Simulation summary

* stannite Cu2ZnGeS4, Sn-on-S substitution (Sn_S), 6.25% Sn: r2SCAN meta-GGA unit-cell parameter a 5.312 angstrom, c lattice constant 10.76 angstrom, mean distance between the dopant and its 4 nearest neighbours 2.581 angstrom, ΔV/V (per-atom volumes) 2.475 %